Computed values

Within EAM (force field), AlCu (P-6m2) (under uniaxial strain of -2% in the [1-100] direction) is found to have a strain energy of 2.222 meV atom⁻¹ and a longitudinal stress in uniaxial tension (+) or compression (−) of -2.887 GPa. RuFe2Pt (P4/mmm) was studied in WC, where its net spin moment equals 0.00 μB per atom. Si8CGe7 (Amm2) (ε = +2% along [100], all other strain components zero) was studied in LDA, where its DOS within ~0.4 eV of E_F equals 0.073 states/eV per atom. Li3Ga3VO8 (C2/m) was studied in r²SCAN, where its computed gap between occupied and unoccupied bands at the sampled k-points (may overestimate the band gap, reported as 0 below 0.1 eV) equals 0.59 eV. Within r2SCAN+rVV10, MnCl3 (R3) (remark: doubtful: the gap is so narrow that the bands may be inverted) is found to have an electron effective mass of 3.55 m_0. Within PET-MAD-S 1.6 (machine-learned potential), Zr3Nb3C2N4 (P4mm) is found to have a lowest optical phonon frequency at Γ (imaginary shown as negative) of 69.58 1/cm. Within GGA-PBEsol, Na4OsN2S (P4/mmm) is found to have an average volume per atom of 16.1 Å3/atom. An isolated sheet of ordered CrICl0.5Br1.5 (under an in-plane biaxial strain of -0.5%) was studied in GGA-PBE (remark: doubtful), where its CBM depth below vacuum equals 4.86 eV. ZrSnS4 (P3m1) was studied in PBE0@PBE, where its computed band gap equals 2.53 eV. Within LAK, Sr2BiNbO6 (P4/mmm) (remark: doubtful: it includes the strain energy of another functional's geometry) is found to have a formation energy per atom of -2.52 eV/atom. YAu2P2 (I4/mmm) (keeping the YNi2P2 lattice) was studied in GGA-PBEsol, where its DOS within ~0.2 eV of E_F equals 0.340 states/eV per atom. As measured, unstrained CdSe (hexagonal, P63mc) has a static permittivity of 10.2. Within GGA-PBEsol, CdSe (P63mc) (keeping the CdS lattice) (remark: doubtful) is found to have a static k value of 9.6. Within LAK, PbSrRu2O6 (Fm-3m) (on the lattice of BaSrRu2O6) is found to have a computed band gap of 0.00 eV. AuCu5Sn6 (P-3m1) was studied in revPBE (remark: doubtful: it includes the strain energy of another functional's geometry), where its formation energy per atom equals 0.07 eV/atom. Within GGA-PBEsol, L11 PtCu (R-3m) (remark: doubtful) is found to have a DOS within ~0.2 eV of E_F of 0.450 states/eV per atom. Within HSE, AgCrSeTe (R3m) (+3% biaxial strain in the (0001) plane) (remark: doubtful: it includes the strain energy of another functional's geometry) is found to have a strain energy of -0.635 meV atom⁻¹. Within PBE+U, Li2WCr3O8 (Cmc21) is found to have a formation energy per atom of -2.35 eV/atom. KMnAs (P4/nmm) was studied in GGA-PBEsol, where its average volume per atom equals 23.2 Å3/atom. Within LDA, ZrSi (P63/mmc) (+1.6% biaxial strain in the (0001) plane, other dimensions held) is found to have a strain energy of 6.922 meV atom⁻¹ and an average in-plane stress (σ_xx + σ_yy)/2 (tensile > 0) of 3.483 GPa. Measurements on InP (F-43m) find a Young's modulus of 86 GPa. Measurements on InP (zincblende, F-43m) find a shear modulus of 36.5 GPa (isotropic polycrystal average). Within GFN1-xTB (tight binding), wurtzite InP is found to have a shear modulus (VRH average) of 25.55 GPa, an E_VRH of 68.10 GPa, a second-order elastic constant C11 of 103.5 GPa, a second-order elastic constant C12 of 51.95 GPa, a second-order elastic constant C13 of 43.35 GPa and a second-order elastic constant C33 of 126.9 GPa. Within PBE+D3, InGaAlN3 (Cm) is found to have an average volume per atom of 12.6 Å3/atom. Within GGA-PBEsol, HfWO5 (Pmn21) is found to have a lattice constant a of 3.835 Å, a b-axis lattice constant of 3.903 Å, a c lattice constant of 13.21 Å, a density ρ of 7.430 g/cm³, a mean nearest-neighbour distance of 1.893 Å and a minimum distance from Hf to its nearest neighbors of 1.966 Å. CoRh2 (Fm-3m) was studied in GGA-PBEsol (remark: doubtful), where its DOS within ~0.2 eV of E_F equals 1.730 states/eV per atom. SnPbHf2O6 (Amm2) was studied in SevenNet-0 (machine-learned potential), where its average volume per atom equals 14.4 Å3/atom.